Simulation summary

Calculations on a neutral native N interstitial in HfZr₃CN₃ (space group R3m) (32-atom host supercell, chemical potentials taken from the elemental phases) with GGA-PBEsol yield a ΔEf of 2.63 eV. Calculations on the neutral O vacancy (site 3 of 3) in CSi₂O₆ (space group C2) (36-atom host supercell, chemical potentials taken from the elemental phases) with PBE+D3(BJ) (remark: doubtful: it includes the strain energy of another functional's geometry) yield a ΔEf of 4.40 eV.